We ran HISS on a Ga vacancy with added 3 H near the interface of Si3N4 on the polar faces of Al0.25Ga0.75N (within Al0.25Ga0.75N at 3.2 Å from interface 1, formed by Si3N4 and the metal-polar (0001) surface of Al0.25Ga0.75N) (remark: one site in one model; a broken-symmetry spin state; not checked against measurements) and found that its binding energy against dissociation into 3 free H atoms (positive = bound), with charge +1 conserved is 13.88 eV.
When a Si vacancy with added 3 H near the interface of SiO2 on the polar faces of 4H-SiC (0.7 Å deep in 4H-SiC, interface 1, Si-face (0001) 4H-SiC/SiO2) is calculated with HISS (remark: one site in one model; includes a wider rearrangement of the stack; its rebonding leaves an atom further out short of a bond; a broken-symmetry spin state; not checked against measurements), the binding energy against dissociation into 3 free H atoms (positive = bound), with charge -1 conserved is 12.41 eV.